First-principles data

1. In5Ru2La4 (P2/m): r2SCAN meta-GGA CIELAB lightness 80, CIELAB a* (+ red, − green) 2, colour coordinate b* 4, CIELAB chroma C* 5
2. AlHf2 (I4/mcm): r2SCAN meta-GGA optical absorption per unit volume of a small spherical particle in water between 400 and 700 nm 16 μm²/μm³, optical absorption per unit volume of a small spherical particle in water between 700 and 1350 nm 6.9 μm²/μm³
3. NbS2I2 (P-1): r2SCAN+rVV10 ΔEf -0.78 eV atom⁻¹
4. C8H14Cl4CuN4S2 (P-1): r2SCAN+rVV10 saturation magnetisation μ_0M_s 0.029 T
5. 2H-NbS2 (P63/mmc): r2SCAN+rVV10 number of electrons in occupied 4d states per Nb atom 4.0, number of electrons in occupied 3p states per S atom 4.4, DOS-weighted average of E − EF over occupied S 3p states -3.72 eV
6. Cu5Mn (C2/m): r2SCAN meta-GGA electronic DOS at the Fermi energy 0.35 per eV per atom
7. C20H6F10N2 (P-1): r2SCAN+rVV10 ΔEf -0.45 eV atom⁻¹
8. In3Ba (P63/mmc): r2SCAN meta-GGA mean Bader charge on barium atoms 1.21 e, mean Bader charge on indium atoms -0.40 e